Simulation summary

Y3Co4As4 [Immm, #71] by PET-OMat-S (machine-learned potential) (remark: without LO-TO splitting) -> ω_max(Γ) 338 cm^-1
FeN [F-43m, #216], keeping the ZnN lattice by GGA-PBEsol -> calculated band gap Eg 0.00 eV
ScInGe [Cmcm] by PET-OMat-S (machine-learned potential) (remark: without LO-TO splitting) -> ω_max(Γ) 196 cm^-1
Na2SiMoN4 [I-4, #82], (001) biaxial strain, ε = +4.5% by r2SCAN+D3(BJ)-ATM -> volume 13.8 Å³ per atom